Calculated properties

ferroelectric orthorhombic hafnium oxide, pair made of an Al dopant on a Hf site and a Sc dopant on a Hf site by HSE06 (remark: shallow levels aren't counted) -> lowest stable charge -2 e